Calculated properties

orthorhombic CsSrCl$_3$ (Pnma, No. 62), wavelength: 589 by HSE06 with independent particles => linear absorption coefficient at a wavelength of 589 nm from HSE06 hybrid-functional bands 0 per μm, ε$_∞$ (HSE06-IPA) 2.56, V$_d$ (HSE06 bands) 50.0